Computed values

1. (1 1 0) Ca2NiCu surface (Fm-3m, no. 225), no spin: DFT (r2SCAN) E_vac − EF 2.6 eV
2. Mg3Rh8Tl4Sn3 (R-3m, no. 166): DFT (r2SCAN) computed electronic band gap 0.0 eV
3. HfZrGe4 (P-1): BEEF-vdW ΔHf -0.5 eV per atom
4. ZnTe with 10^16.75 arsenic dopant atoms per cubic centimetre, synthesized at 750 °C with the anion share set to 0.1: VASP (PBEsol with hybrid band edges) log10 of the free hole concentration p in cm⁻³ 16.72, acceptor depth 0.0495 eV, base-10 logarithm of the compensating charge per cubic centimeter 13.82, dopant supersaturation -0.966 eV
5. Ni4GeP (Pmc2_1, no. 26): DFT (r2SCAN) cell volume per atom 11 Å^3/atom
6. B-doped Si with a doping level of 10^18 cm⁻³ and a growth temperature of 650 °C: our DFT code (r2SCAN) log10 of the free hole concentration p in cm⁻³ 17.95, decimal logarithm of the solubility in atoms per cubic centimetre 18.92, dopant supersaturation -0.218 eV
7. Ga17In19N36:Sr (4 nm thick): VASP (HSE06 on PBE+U geometries) Et − Ev 0.8015 eV, log10 of the SRH recombination lifetime -9.50 s, η_int at 1000 A/cm² 0.759 %
8. WSe2 with 10^20.55 tantalum dopant atoms per cubic centimetre, synthesized at 1100 °C with the anion share set to 0.7: our DFT code (r2SCAN) log10 of the free hole concentration p in cm⁻³ 20.55, decimal logarithm of the solubility in atoms per cubic centimetre 21.02, dopant supersaturation -0.316 eV